Simulation summary

Calculations on CoPt₃Ni₂Si₃ (Imm2) (ε = +1.5% along [001], all other strain components zero) with hybrid DFT (HSE06) yield an electronic density of states near the Fermi level (within about 0.2 eV) of 0.417 states/eV per atom.
With vdW-DF-C09, we obtain for LaAuSbBi (Pmm2) (remark: doubtful: it includes the strain energy of another functional's geometry) a heat of formation of -0.70 eV/atom.
With DFT (r2SCAN), we obtain for Zr3Ti3Sn2Pb (P-62m) a calculated band-gap energy of 0.00 eV.
With DFT-PBEsol, we obtain for double perovskite strontium aluminum niobate (-1.5% equibiaxial strain in (001)) a calculated E_g^dir of 2.998 eV.
Calculations on hafnium ditelluride (P6₃mc) (-0.8% equibiaxial strain in (0001)) with rev-vdW-DF2 yield an average volume per atom of 30.1 Å³ per atom.
Calculations on CaYSe₂ (R3̄m) (+4.5% equibiaxial strain in (0001)) with hybrid DFT (HSE06) yield an electronic density of states near the Fermi level (within about 0.2 eV) of 0.382 states/eV per atom and a mean Fermi speed of 6.138 10⁵ m/s.
With PET-OMAD-S (machine-learned potential), we obtain for NbGeO4 (Cmmm) (-1% biaxial strain in the (001) plane) an elastic strain energy of 2.928 meV atom⁻¹ and a half-trace of the in-plane stress tensor (compression negative) of -4.516 GPa.
With PBEsol+DMFT, we obtain for Hf₂FeCo₂ (Immm) a largest persistent d-electron local moment in the paramagnet of 1.460 μ_B and an instantaneous d-shell moment (maximum over sites) of 2.159 μ_B.
Calculations on Nb₉S₈ (P1) with DFT (r2SCAN) yield a heat of formation of -1.06 eV/atom.
Calculations on Hg₄CdSe₂Te₃ (R3m) with DFT (LDA) (remark: doubtful: it includes the strain energy of another functional's geometry) yield a heat of formation of -0.19 eV/atom.
Calculations on Au₅In₂Sn₂ (P3̄m1) (external pressure of 2 GPa) with PBEsol+D3(BJ) (remark: doubtful) yield an electronic density of states near the Fermi level (within about 0.2 eV) of 0.296 states/eV per atom.
With DFT-PBEsol, we obtain for AuLi2 (Immm) an average volume per atom of 14.8 Å³ per atom.
With optB88-vdW, we obtain for ZrTaSTe₃ (P3m1) (+3% equibiaxial strain in (0001)) a calculated band-gap energy of 0.00 eV.
With DFT (r2SCAN), we obtain for BaRhSO₆ (P312) (+2.25% [0001]/[112̄0] shear strain) a largest on-site spin moment of 0.560 μ_B, an elastic strain energy of -2.186 meV atom⁻¹ and a shear component of the stress tensor of 0.601 GPa.
With DFT-PBEsol, we obtain for CrGa (Fd-3m) (on the lattice of CrAl) a largest on-site spin moment of 1.607 μ_B.
With DFT (r2SCAN), we obtain for ordered Mg₀.₈Hg₀.₂S (R3̄m) a CBM effective mass of 0.42 m₀.